Ta3WMo2 [Amm2] by r²SCAN => lattice parameter a 4.632 Å, lattice parameter b 3.211 Å, lattice parameter c 13.52 Å, mass density 15.17 g/cc, mean distance to the closest neighbouring atom 2.724 Å, closest atom–atom distance 2.700 Å
FeNiSi4 [R-3m] by PBE => lattice parameter a 3.816 Å, lattice parameter c 18.79 Å, mass density 4.769 g/cc, mean distance to the closest neighbouring atom 2.323 Å, closest atom–atom distance 2.310 Å
Mn2GaAlSn2 [P4mm] by r²SCAN => lattice parameter a 4.232 Å, lattice parameter c 6.228 Å
ZrSeTe [P3m1] by PBE+D3(BJ) => lattice parameter a 3.801 Å, lattice parameter c 6.347 Å, mass density 6.228 g/cc, mean distance to the closest neighbouring atom 2.749 Å, mean interlayer distance 6.347 Å